Simulation summary

MgCd<sub>2</sub>P<sub>2</sub> (P-3m1, trigonal) was studied in DFT-PBEsol, where its crystal density equals 5.136 g/cm³, its mean distance to the closest neighbouring atom equals 2.640 Å, its lattice parameter a equals 4.157 Å, its cell length c equals 6.720 Å and its mean Mg-site bond distance (CN = 6) equals 2.807 Å.
Within DFT-PBEsol, RhPd<sub>3</sub> (Cmmm, orthorhombic) is found to have a crystal density of 12.28 g/cm³, a mean distance to the closest neighbouring atom of 2.719 Å, a lattice parameter a of 5.438 Å, a length of lattice vector b of 7.701 Å, a cell length c of 2.727 Å and a mean Rh-site bond distance (CN = 12) of 2.723 Å.
FeAu<sub>9</sub>Zn<sub>2</sub> (P4/mmm, tetragonal) was studied in DFT-PBEsol, where its crystal density equals 16.58 g/cm³, its mean distance to the closest neighbouring atom equals 2.840 Å, its lattice parameter a equals 4.021 Å, its cell length c equals 12.14 Å and its mean Au-site bond distance (CN = 12) equals 2.849 Å.
Experimentally, YS (Fm-3m) has a density of 4.95 g/cm³ (cubic, theoretical density) and a = 5.496 Å (cubic). Within DFT-PBEsol, rock-salt YS (Fm-3m) is found to have a crystal density of 4.938 g/cm³, a mean distance to the closest neighbouring atom of 2.730 Å, a lattice parameter a of 5.460 Å and a mean Y-site bond distance (CN = 6) of 2.730 Å.
Experimentally, P (yellow, I-43m) at ambient pressure has a density of 1.8 g/cm³ (given as specific gravity). Within r²SCAN+D3(BJ), P (Pa-3, cubic) (at 6 gigapascals) is found to have a crystal density of 3.832 g/cm³, a mean distance to the closest neighbouring atom of 2.376 Å, a shortest P nearest-neighbour distance of 2.376 Å, a largest P–ligand distance in the first coordination shell of 2.376 Å and a volume strain ε<sub>V</sub> of -61.66 %.
Within hybrid DFT (HSE06), Mg<sub>4</sub>SiGeO<sub>8</sub> (F-43m, cubic) (-1.5% (001) biaxial strain) is found to have a crystal density of 4.070 g/cm³, a mean distance to the closest neighbouring atom of 1.798 Å, a shortest Si nearest-neighbour distance of 1.665 Å, a largest Si–ligand distance in the first coordination shell of 1.665 Å and a strain along the (001) plane normal of 1.138 %.
Within DFT (r2SCAN), BiAlPAs (Pmm2, orthorhombic) is found to have a crystal density of 5.237 g/cm³, a mean distance to the closest neighbouring atom of 2.564 Å, a lattice parameter a of 4.041 Å, a length of lattice vector b of 4.081 Å, a cell length c of 13.14 Å and a mean Bi-site bond distance (CN = 4) of 2.800 Å.
Within DFT (r2SCAN), Ti<sub>3</sub>Ru<sub>2</sub>Cu (I4/mmm, tetragonal) (I4/mmm ordering, 67% unlike pairs) is found to have a crystal density of 7.844 g/cm³, a mean distance to the closest neighbouring atom of 2.650 Å, a lattice parameter a of 4.337 Å and a cell length c of 18.42 Å.
B5PAs2Sb2 (I-4m2) was studied in DFT (r2SCAN), where its crystal density equals 5.316 g/cm³, its mean distance to the closest neighbouring atom equals 2.102 Å, its lattice parameter a equals 3.475 Å, its cell length c equals 24.76 Å and its mean B-site bond distance (CN = 4) equals 2.136 Å.
Within DFT (r2SCAN), HfAl2Ta6C6 (Immm) is found to have a crystal density of 12.01 g/cm³, a mean distance to the closest neighbouring atom of 2.144 Å, a lattice parameter a of 4.355 Å, a length of lattice vector b of 9.297 Å, a cell length c of 9.497 Å and a mean Al-site bond distance (CN = 4) of 2.172 Å.
Ti<sub>7</sub>In<sub>4</sub> (R-3m, rhombohedral) was studied in DFT-PBEsol, where its crystal density equals 6.443 g/cm³, its mean distance to the closest neighbouring atom equals 2.780 Å, its lattice parameter a equals 5.645 Å, its cell length c equals 22.26 Å and its mean first-shell distance at the In site equals 2.859 Å.
In<sub>2</sub>YAl<sub>2</sub>N<sub>5</sub> (I-4m2, tetragonal) was studied in DFT (r2SCAN), where its crystal density equals 5.324 g/cm³, its mean distance to the closest neighbouring atom equals 2.033 Å, its lattice parameter a equals 3.389 Å, its cell length c equals 24.04 Å and its mean Y-site bond distance (CN = 4) equals 2.225 Å.